| compound | symmetry | system | measured | theory | remark | result |
|---|---|---|---|---|---|---|
| zirconium(IV) telluride | R3̄m | at 4.5 GPa | - | HSE06+D3(BJ) | - | lowest zone-centre optic mode frequency (negative when imaginary) 108.9 cm-1 |
| LHO pyrochlore | - | - | - | PBEsol | - | lowest zone-centre optic mode frequency (negative when imaginary) 52.80 cm-1; mean electronic dielectric constant ε∞ 4.706; orientationally averaged refractive index in the long-wavelength limit 2.169; extraordinary minus ordinary refractive index 0.000 |
| NbIrLi | P-62m | - | - | PET-OMat-S (machine-learned potential) | - | lowest zone-centre optic mode frequency (negative when imaginary) -51.64 cm-1 |
| ordered InSbS₁.₅Te₁.₅ | R3̄m | on the lattice of Bi2Sb2S3Te3 | - | r²SCAN+D3(BJ) | - | lowest zone-centre optic mode frequency (negative when imaginary) -118.9 cm-1 |
| Ti2TaMoNb2C6 | C2 | -1% biaxial strain in the (001) plane | - | r2SCAN | - | lowest zone-centre optic mode frequency (negative when imaginary) 84.01 cm-1 |
| Mg6SO3Se2 | P1 | +3% biaxial strain in the (100) plane, other dimensions held | - | PBEsol | - | lowest zone-centre optic mode frequency (negative when imaginary) 68.29 cm-1; mean electronic dielectric constant ε∞ 4.558; orientationally averaged refractive index in the long-wavelength limit 2.135 |
| LaPd2SbAs | Cmcm | on the lattice of LaMn2SbAs | - | PBEsol | - | lowest zone-centre optic mode frequency (negative when imaginary) -42.78 cm-1 |
| ZnRh2NiC | P4/mmm | - | - | PBEsol | - | lowest zone-centre optic mode frequency (negative when imaginary) 94.10 cm-1 |
| KBiZr₂O₆ | P4mm | - | - | PBEsol | - | lowest zone-centre optic mode frequency (negative when imaginary) -58.42 cm-1 |
| HgZn₅S₆ | P3m1 | - | - | r2SCAN | - | lowest zone-centre optic mode frequency (negative when imaginary) 24.08 cm-1; average κL at 300 K 3.261 W m⁻¹ K⁻¹; κph(300 K) perpendicular to the c axis 4.533 W m⁻¹ K⁻¹; direction-averaged lattice contribution to the thermal conductivity at 300 K with every element isotopically pure 3.407 W m⁻¹ K⁻¹ |
| hcp Fe | P63/mmc | - | - | HSE06 | - | lowest zone-centre optic mode frequency (negative when imaginary) 252.9 cm-1 |
| SrZnOTe | P63mc | +1.5% biaxial strain in the (10-10) plane | - | PBEsol | - | lowest zone-centre optic mode frequency (negative when imaginary) 36.08 cm-1; mean electronic dielectric constant ε∞ 6.173; orientationally averaged refractive index in the long-wavelength limit 2.485 |
| ilmenite nickel titanium oxide | R3̄ | -1.5% uniaxial strain along [0001], other dimensions held | - | SevenNet-l3i5 (machine-learned potential) | not the ground state | lowest zone-centre optic mode frequency (negative when imaginary) 172.6 cm-1 |
| Cu₂HgZrSe₂Te₂ | Fmm2 | - | - | PET-OMat-S (machine-learned potential) | - | lowest zone-centre optic mode frequency (negative when imaginary) 28.98 cm-1 |
| Ti₃SnO₈ | P4̄3m | on the lattice of Zr3SnO8 | - | HSE12s+SOC | - | lowest zone-centre optic mode frequency (negative when imaginary) -238.3 cm-1 |
| CdAs2 | I4122 | +1.6% uniaxial strain along [001] | - | LDA | - | lowest zone-centre optic mode frequency (negative when imaginary) 49.48 cm-1 |
| InGa3PSb3 | Pmm2 | on the lattice of InAl3PSb3 | - | HSE06 | - | lowest zone-centre optic mode frequency (negative when imaginary) 42.24 cm-1 |
| monoclinic BaCO3 | P21/m | at 12 GPa | BaCO3 (aragonite type, Pnma) at ambient pressure: refractive index 1.62 (average over the principal directions) | r2SCAN | - | lowest zone-centre optic mode frequency (negative when imaginary) 108.4 cm-1; mean electronic dielectric constant ε∞ 3.291; orientationally averaged refractive index in the long-wavelength limit 1.814 |
| K₂Li₂PtO₄ | C2/m | - | - | r2SCAN | - | lowest zone-centre optic mode frequency (negative when imaginary) 90.96 cm-1; mean electronic dielectric constant ε∞ 4.120; orientationally averaged refractive index in the long-wavelength limit 2.030 |
| RbLiSnCl6 | P312 | -0.8% biaxial strain in the (0001) plane | - | PBEsol | - | lowest zone-centre optic mode frequency (negative when imaginary) 47.91 cm-1 |
| D022 TaAl3 | I4/mmm | -1% biaxial strain in the (001) plane | - | MACE-MPA-0 (machine-learned potential) | - | lowest zone-centre optic mode frequency (negative when imaginary) 181.2 cm-1 |
| K₄GaBr₅ | I4 | - | - | PET-OMat-S (machine-learned potential) | - | lowest zone-centre optic mode frequency (negative when imaginary) 40.07 cm-1 |
| Ti₂Ta₂Ru | I4/mmm | on the lattice of Ti2Mo2Ru | - | r2SCAN | - | lowest zone-centre optic mode frequency (negative when imaginary) 108.5 cm-1 |
| Ba₃Be₂As₄ | C2/m | - | - | r2SCAN | - | lowest zone-centre optic mode frequency (negative when imaginary) 61.26 cm-1 |
| L12 TaRh₃ | - | -1.2% uniaxial strain along [001] | - | LDA | - | lowest zone-centre optic mode frequency (negative when imaginary) 133.6 cm-1 |
| CaAgCuSi₂ | I4̄m2 | - | - | AM05 | - | lowest zone-centre optic mode frequency (negative when imaginary) 108.8 cm-1 |
| YHf₂TaO₈ | I4̄m2 | - | - | r²SCAN+D3(BJ) | - | lowest zone-centre optic mode frequency (negative when imaginary) -95.86 cm-1; mean electronic dielectric constant ε∞ 4.461; orientationally averaged refractive index in the long-wavelength limit 2.112; extraordinary minus ordinary refractive index 0.131 |
| PdP₂O₆ | Pmna | - | - | PBEsol | - | lowest zone-centre optic mode frequency (negative when imaginary) 42.77 cm-1 |
| SnGe2O6 | P-31m | - | - | r²SCAN+D3(BJ) | - | lowest zone-centre optic mode frequency (negative when imaginary) 174.9 cm-1; mean electronic dielectric constant ε∞ 4.072; orientationally averaged refractive index in the long-wavelength limit 2.018; extraordinary minus ordinary refractive index -0.055 |
| AgHI₂ | I4/mcm | on the lattice of KHI2 | - | r2SCAN | - | lowest zone-centre optic mode frequency (negative when imaginary) -75.31 cm-1; mean electronic dielectric constant ε∞ 4.854; orientationally averaged refractive index in the long-wavelength limit 2.203 |
| Ba₂SnI₆ | C2/m | - | - | r²SCAN+rVV10 | - | lowest zone-centre optic mode frequency (negative when imaginary) -34.73 cm-1 |
| YAgO₂ | P6₃/mmc | at 4 GPa | - | r2SCAN | - | lowest zone-centre optic mode frequency (negative when imaginary) 20.07 cm-1; mean electronic dielectric constant ε∞ 4.671; orientationally averaged refractive index in the long-wavelength limit 2.161; extraordinary minus ordinary refractive index -0.073 |